Simulation summary

Ti₂Pd₅ (P1̄, triclinic) by r2SCAN+D3(BJ) => electronic density of states near the Fermi level (within about 0.4 eV) 0.669 states/eV per atom
WMoAl₂ (P4mm, tetragonal), neutral antisite W on the Mo sublattice, calculated in a cell of 32 atoms by DFT-HSE06 => electronic density of states near the Fermi level (within about 0.4 eV) 0.365 states/eV per atom
Fe₄PtPd₂Ni₃ (P4mm, tetragonal), Cr-on-Fe substitution (site 4 of 4), dopant: Cr, 12.5% by DFT-PBEsol (remark: doubtful) => electronic density of states near the Fermi level (within about 0.4 eV) 0.914 states/eV per atom, spin polarisation of the electronic states near the Fermi level -38.81 %, total spin magnetic moment of the cell 20.47 μB, highest spin magnetic moment among all atomic sites 2.816 μB
RuAgO3 (Pmmm) by DFT-r2SCAN => electronic density of states near the Fermi level (within about 0.4 eV) 0.549 states/eV per atom
PdAl₂ (Fm3̄m, cubic), Sb-on-Pd substitution, 1 in every 16 substituted by DFT-r2SCAN (remark: doubtful) => electronic density of states near the Fermi level (within about 0.4 eV) 0.329 states/eV per atom
Mg₂YPd₄Sn (R3̄m, rhombohedral), neutral Mg-site vacancy, calculated in a cell of 32 atoms by rMS-RPBEl => electronic density of states near the Fermi level (within about 0.4 eV) 0.374 states/eV per atom
HfVGa (I4/mmm), Mn substituting for V, 1 in 10 by DFT-r2SCAN => electronic density of states near the Fermi level (within about 0.4 eV) 0.766 states/eV per atom
Bi₁₀Te₃ (R3̄m, rhombohedral) by optPBE-vdW => electronic density of states near the Fermi level (within about 0.4 eV) 0.175 states/eV per atom
LaScZn₄ (F4̄3m, cubic), neutral antisite Zn on the Sc sublattice, calculated in a cell of 24 atoms by DFT-r2SCAN => electronic density of states near the Fermi level (within about 0.4 eV) 0.588 states/eV per atom
ZrNbW₄ (F4̄3m, cubic), Ta-on-Zr substitution, 1 in every 4 substituted by BLYP => electronic density of states near the Fermi level (within about 0.4 eV) 0.776 states/eV per atom
A15 Mo₃Ge by DFT (LDA) => electronic density of states near the Fermi level (within about 0.4 eV) 0.495 states/eV per atom
Zr₂TiMo₃N₆ (P312, trigonal) by TM => electronic density of states near the Fermi level (within about 0.4 eV) 0.348 states/eV per atom